First-principles data

Calculations on the (101) surface of Pd2AgCu3 [P4/mmm] (8.5 Å thick film) with hybrid DFT (HSE06) yield a calculated band gap of 0.00 eV.